With GGA-PBEsol, we obtain for HfSn2SiO8 [Cmmm] (+3% biaxial strain in the (001) plane, other dimensions held) an orientationally averaged effective hole mass (harmonic average) of 1.900 m_e, an energy difference ΔE with respect to the unstrained lattice of 24.48 meV atom⁻¹ and an avg. in-plane stress (+ = tension) of 11.25 GPa.

With GGA-PBEsol, we obtain for Al2B3N5 [C2, #5] (+1.5% biaxial strain in the (001) plane) a longest Al bond length in the first coordination shell of 1.872 angstrom and a strain along the (001) plane normal of -0.841 %.

Calculations on Ba2ZrTiO6 [P4/mmm] with PBE0 yield a theoretical lowest direct band-gap energy E_dir of 4.114 eV.

Calculations on SiGe3 [P-4m2, #115] with GFN1-xTB (tight binding) yield a K0 of 73 GPa.

Calculations on GaIn2SbAs2 [I-4m2, #119] with GGA-PBE yield a heat of formation of -0.19 eV/atom.

Calculations on Ge2Sc2Te5 [Cm] with PET-OMat-S (machine-learned potential) yield a heat of formation of -0.68 eV/atom.

Calculations on MgSnZn2O4 [P-42m] (at 12 GPa) with rev-vdW-DF2 (remark: doubtful) yield an orientationally averaged effective hole mass (harmonic average) of 1.696 m_e.

Calculations on Bi2Se [P-3m1] with vdW-DF-cx yield a heat of formation of -0.19 eV/atom.